1. HgIn2TeSe3 in Cm: mBEEF E_f -0.5 eV atom⁻¹
2. FeAu3 in I4/mmm: EAM (force field) atomic volume 15 Å^3/atom
3. rhombohedral B2Mo, at 2.5 GPa: DFT (r2SCAN) DOS near E_F (about ±0.2 eV) 0.296 states/eV per atom
4. S6SnTiZr in P3m1, No. 156, +1% uniaxial strain along [11-20]: r²SCAN+D3(BJ) calculated lowest direct band-gap energy E_dir 0.718 eV